{"formula": "bare amorphous InGaZnO4", "case": "one impact of a neutral 15 eV Ar atom, incident along the normal, on a line that passes 0.86 Å from O 2.0 Å below the top and 1.02 Å from Zn 2.0 Å below the top, slab at 0 K", "xc": "r²SCAN molecular dynamics", "remark": "one trajectory, not a mean; a learned potential made the glass", "maximum depth d_max of Ar below the topmost host atom (negative above it) [Å]": 0.89, "distance of closest approach between the projectile and any Ga atom [Å]": 2.84, "distance of closest approach between the projectile and any O atom [Å]": 1.88, "distance of closest approach between the projectile and any Zn atom [Å]": 1.66}
{"formula": "F- and NH-bearing β-Si3N4(0001) (6.0 and 6.0 per nm² respectively)", "case": "one impact of a neutral 50 eV Ar atom, impinging normally, impact parameters 0.15 Å (H, 0.7 Å above the top) and 0.52 Å (N, 0.2 Å below the top), slab 0 K", "xc": "r²SCAN molecular dynamics", "remark": "one trajectory, not a mean", "maximum depth d_max of Ar below the topmost host atom (negative above it) [Å]": 1.03, "distance of closest approach between the projectile and any F atom [Å]": 2.13, "distance of closest approach between the projectile and any H atom [Å]": 1.26, "distance of closest approach between the projectile and any N atom [Å]": 1.62, "distance of closest approach between the projectile and any Si atom [Å]": 1.87, "highest single-atom silicon recoil energy in the target [eV]": 2.39}
{"formula": "GaN(0001) surface with Cl at three-quarter coverage with respect to the top Ga layer", "case": "one impact of a neutral 25 eV Ar atom, impinging along the normal 0.1 Å from the top atom (Cl), path 0.13 Å from Cl raised 2.1 Å above the top and 0.40 Å from Ga at the top, 0 K substrate", "xc": "r²SCAN molecular dynamics", "remark": "one trajectory, not a mean", "maximum depth d_max of Ar below the topmost host atom (negative above it) [Å]": -3.25, "distance of closest approach between the projectile and any Cl atom [Å]": 1.60}
{"formula": "bare Mo(110)", "case": "one impact of a neutral 75 eV Ar atom, incident along the normal, on a line that passes 0.87 Å from Mo at the top and 0.84 Å from Mo 2.1 Å below the top, slab at 0 K", "xc": "r²SCAN molecular dynamics", "remark": "one trajectory, not a mean", "maximum depth d_max of Ar below the topmost host atom (negative above it) [Å]": 0.81, "distance of closest approach between the projectile and any Mo atom [Å]": 1.36, "highest single-atom molybdenum recoil energy in the target [eV]": 23.69}